Computed values

| Compound | Space group | Functional | Result |
|---|---|---|---|
| lead thiosilicate | P21/c | r2SCAN+rVV10 | pressure derivative of the average refractive index (dn/dP) 104.84 10⁻³ per GPa; highest photoelastic stress coefficient 60.4 per TPa; maximum acousto-optic figure of merit M2 for longitudinal waves 414.46 10⁻¹⁵ s³/kg; maximum Brillouin figure of merit n⁷p²/(ρv) 5394.5 10⁻⁹ m² s/kg |
| InOBr | I4/m | r2SCAN+rVV10 | pressure derivative of the average refractive index (dn/dP) 6.21 10⁻³ per GPa; highest photoelastic stress coefficient 19.64 per TPa; maximum acousto-optic figure of merit M2 for longitudinal waves 13.58 10⁻¹⁵ s³/kg; maximum Brillouin figure of merit n⁷p²/(ρv) 240 10⁻⁹ m² s/kg |
| BaPbV2O7 | P21 | r2SCAN+rVV10 | pressure derivative of the average refractive index (dn/dP) 14.85 10⁻³ per GPa; highest photoelastic stress coefficient 11.2 per TPa; maximum acousto-optic figure of merit M2 for longitudinal waves 15.07 10⁻¹⁵ s³/kg; maximum Brillouin figure of merit n⁷p²/(ρv) 418 10⁻⁹ m² s/kg |
| Cs2(NO3)Br | Pnma | r2SCAN+rVV10 | pressure derivative of the average refractive index (dn/dP) 32.74 10⁻³ per GPa; maximum acousto-optic figure of merit M2 for longitudinal waves 36.47 10⁻¹⁵ s³/kg; maximum Brillouin figure of merit n⁷p²/(ρv) 300.3 10⁻⁹ m² s/kg |
| CuZnAuI4 | I-4 | r2SCAN+rVV10 | pressure derivative of the average refractive index (dn/dP) 33.06 10⁻³ per GPa; highest photoelastic stress coefficient 105.9 per TPa; maximum acousto-optic figure of merit M2 for longitudinal waves 135.47 10⁻¹⁵ s³/kg; maximum Brillouin figure of merit n⁷p²/(ρv) 1829.6 10⁻⁹ m² s/kg |
| CsKI2 | P4/mmm | r²SCAN | pressure derivative of the average refractive index (dn/dP) 43.78 10⁻³ per GPa; highest photoelastic stress coefficient 29.49 per TPa; maximum acousto-optic figure of merit M2 for longitudinal waves 38.64 10⁻¹⁵ s³/kg; maximum Brillouin figure of merit n⁷p²/(ρv) 298.5 10⁻⁹ m² s/kg |
| pyrostilpnite silver orthothioantimonite | - | r2SCAN+rVV10 | pressure derivative of the average refractive index (dn/dP) 74.06 10⁻³ per GPa; highest photoelastic stress coefficient 60.96 per TPa; maximum acousto-optic figure of merit M2 for longitudinal waves 389.81 10⁻¹⁵ s³/kg; maximum Brillouin figure of merit n⁷p²/(ρv) 8783 10⁻⁹ m² s/kg |
| AgAlTeSe | I212121 | r2SCAN+rVV10 | pressure derivative of the average refractive index (dn/dP) 5.57 10⁻³ per GPa; highest photoelastic stress coefficient 54.9 per TPa; maximum acousto-optic figure of merit M2 for longitudinal waves 9.50 10⁻¹⁵ s³/kg; maximum Brillouin figure of merit n⁷p²/(ρv) 421.5 10⁻⁹ m² s/kg |
| Tl5VO5 | P1 | r2SCAN+rVV10 | pressure derivative of the average refractive index (dn/dP) 91.24 10⁻³ per GPa; maximum Brillouin figure of merit n⁷p²/(ρv) 3234 10⁻⁹ m² s/kg |
| KNaAl2Te4 | P4/mcc | r2SCAN+rVV10 | pressure derivative of the average refractive index (dn/dP) 47.03 10⁻³ per GPa; highest photoelastic stress coefficient 30.3 per TPa; maximum acousto-optic figure of merit M2 for longitudinal waves 72.16 10⁻¹⁵ s³/kg; maximum Brillouin figure of merit n⁷p²/(ρv) 1633 10⁻⁹ m² s/kg |
| LuSAG (Lu3Sc2Al3O12) | - | r²SCAN | pressure derivative of the average refractive index (dn/dP) 0.49 10⁻³ per GPa; highest photoelastic stress coefficient 2.24 per TPa; maximum acousto-optic figure of merit M2 for longitudinal waves 0.15 10⁻¹⁵ s³/kg; maximum Brillouin figure of merit n⁷p²/(ρv) 13.5 10⁻⁹ m² s/kg |
| MgP4 | P41212 | r2SCAN+rVV10 | pressure derivative of the average refractive index (dn/dP) 18.24 10⁻³ per GPa; highest photoelastic stress coefficient 8.91 per TPa; maximum acousto-optic figure of merit M2 for longitudinal waves 12.33 10⁻¹⁵ s³/kg; maximum Brillouin figure of merit n⁷p²/(ρv) 1614 10⁻⁹ m² s/kg |
| Na2LaSbS4 | C2 | r2SCAN+rVV10 | pressure derivative of the average refractive index (dn/dP) 38.22 10⁻³ per GPa; highest photoelastic stress coefficient 47.07 per TPa; maximum acousto-optic figure of merit M2 for longitudinal waves 126.80 10⁻¹⁵ s³/kg; maximum Brillouin figure of merit n⁷p²/(ρv) 6040.3 10⁻⁹ m² s/kg |
| Cs4In4O7 | C2 | r2SCAN+rVV10 | pressure derivative of the average refractive index (dn/dP) 3.35 10⁻³ per GPa; highest photoelastic stress coefficient 16.5 per TPa; maximum acousto-optic figure of merit M2 for longitudinal waves 5.14 10⁻¹⁵ s³/kg; maximum Brillouin figure of merit n⁷p²/(ρv) 88.6 10⁻⁹ m² s/kg |
| CsNa2Sn2Cl7 | Fmm2 | r²SCAN | pressure derivative of the average refractive index (dn/dP) 130.02 10⁻³ per GPa; highest photoelastic stress coefficient 119.79 per TPa; maximum acousto-optic figure of merit M2 for longitudinal waves 550.93 10⁻¹⁵ s³/kg; maximum Brillouin figure of merit n⁷p²/(ρv) 8085.4 10⁻⁹ m² s/kg |
| BaSr2AlP3 | Cmce | r2SCAN+rVV10 | pressure derivative of the average refractive index (dn/dP) 10.88 10⁻³ per GPa; maximum acousto-optic figure of merit M2 for longitudinal waves 5.92 10⁻¹⁵ s³/kg; maximum Brillouin figure of merit n⁷p²/(ρv) 864 10⁻⁹ m² s/kg |